Computed values

1. PdSiS4 (C2/m): r²SCAN+D3(BJ) calculated band gap 0.70 eV
2. tungsten oxytetrachloride (I4): r²SCAN+rVV10 calculated band gap 2.12 eV
3. Pt2InSn (P4/mmm), in the Rh2InSn lattice: BEEF-vdW calculated band gap 0.00 eV
4. Ca2BN2H (R-3m): HLE17 calculated band gap 4.06 eV
5. Zr2MoAu (Fm-3m), +1% equibiaxial strain in (001): r²SCAN+D3(BJ)-ATM+SOC calculated band gap 0.00 eV
6. tungsten trisulfide (P4/ncc): DFT-HSE06 (remark: doubtful: it relaxed to a cell whose proportions differ from the given one's by over 8%) calculated band gap 1.83 eV
7. Ni2In-type MnCoGe, +3% strain applied along the [11-20] axis: DFT (LDA) calculated band gap 0.00 eV
8. In2SnSe4 (C2/m): DFT-HSE06 calculated band gap 0.28 eV
9. ScInF6 (Fm-3m): DFT-r2SCAN calculated band gap 6.89 eV
10. SrRuSn3 (I4mm): DFT-HSE06 calculated band gap 0.00 eV
11. Ba2ZnO3 (Immm): GW (G₀W₀@r²SCAN) calculated band gap 3.22 eV
12. palmierite-type strontium orthovanadate: MS-B86bl calculated band gap 3.89 eV; vs experimental value: optical gap 3.85 eV (rhombohedral, fundamental absorption boundary, optical absorption)
13. hexagonal Sb2Te, +1.6% strain applied along the [1-100] axis: HSE06+D3(BJ) calculated band gap 0.00 eV
14. Ti3In (I4/mmm), -1% strain applied along the [001] axis: rSCAN calculated band gap 0.00 eV
15. Cu2In2SnSb (P-4m2): DFT-HSE06 calculated band gap 0.00 eV
16. SrMgZn2Si2 (C2/m): DFT-HSE06 calculated band gap 0.00 eV